Calculated properties

transition-state theory on ωB97M-V//r2SCAN+rVV10 run on amorphous Al2O3 with 7.2 OH/nm², MoO2Cl2 adsorbed on a full inhibitor layer of benzotriazole (bound by benzotriazole + OH* → C6H4N3* + H2O; 3.6 per nm²), less one molecule per cell,, 1.11 nm² surface unit cell, gas-phase pressure of 10 Pa (remark: not checked against measurements; one patch of a glass that a learned potential made; the slab has a lower form; with estimated vibrations) finished: log10 θeq of the intact molecule at 400 °C, neglecting reactions = -4.7
transition-state theory on r2SCAN+rVV10 run on bare TiN(100), pivalic acid adsorbed, 1.16 nm² cell, gas at 10 Pa (remark: not checked against measurements) finished: log10 θeq of the intact molecule at 250 °C, neglecting reactions = -0.9
transition-state theory on ωB97M-V//r2SCAN+rVV10 run on amorphous SiO2 with 4.1 OH per nm², (1,3-cyclohexadiene)(p-cymene)ruthenium adsorbed on a full inhibitor layer of (dimethylamino)trimethylsilane (bound by SiMe3(NMe2) + H* → SiC3H9* + C2H7N; 2.8 per nm²), 1.45 nm² cell, gas at 10 Pa (remark: not checked against measurements; one patch of a glass that a learned potential made; the slab has a lower form; with estimated vibrations) finished: log10 θeq of the intact molecule at 250 °C, neglecting reactions = -7.6
transition-state theory on optB88-vdW//r2SCAN+rVV10 run on NH2/NH-terminated amorphous Si3N4 (4.3 NH2/nm², 4.3 NH/nm²), HfCl4 adsorbed on a full inhibitor layer of butanoic acid (bound by nPrCOOH + NH2* → C4H7O2* + NH3; 4.3 per nm²), 1.16 nm² surface unit cell, gas-phase pressure of 10 Pa (remark: not checked against measurements; one patch of a glass that a learned potential made; the slab has a lower form; with estimated vibrations) finished: log10 θeq of the intact molecule at 250 °C, neglecting reactions = -3.5
transition-state theory on r2SCAN+rVV10 run on bare copper(111), (cyclopentadienyl)tris(dimethylamido)hafnium adsorbed on a full inhibitor layer of acetic acid (bound by AcOH → C2H3O2* + ½ H2; 6.7 per nm²), less one molecule per cell,, 1.48 nm² surface unit cell, gas-phase pressure of 10 Pa (remark: not checked against measurements; with estimated vibrations) finished: log10 θeq of the intact molecule at 250 °C, neglecting reactions = -8.9
transition-state theory on r2SCAN+rVV10 run on bare molybdenum(110), isopropanol adsorbed, 1.12 nm² surface unit cell, gas-phase pressure of 10 Pa finished: log10 θeq of the intact molecule at 250 °C, neglecting reactions = -1.6
transition-state theory on ωB97M-V//r2SCAN+rVV10 run on Si(100)-(2×1):H with one H per dimer atom, acetylacetone (enol) adsorbed, 1.18 nm² surface unit cell, gas-phase pressure of 10 Pa (remark: not checked against measurements) finished: log10 θeq of the intact molecule at 250 °C, neglecting reactions = -8.5
transition-state theory on rev-vdW-DF2//r2SCAN+rVV10 run on bare ruthenium(0001), tetrakis(dimethylamido)hafnium adsorbed on a full inhibitor layer of bis(dimethylamino)dimethylsilane (bound by SiMe2(NMe2)2 → SiC6H17N2* + ½ H2; 1.9 per nm²), less one molecule per cell,, 1.57 nm² surface unit cell, gas-phase pressure of 10 Pa (remark: not checked against measurements; with estimated vibrations) finished: log10 θeq of the intact molecule at 250 °C, neglecting reactions = -6.4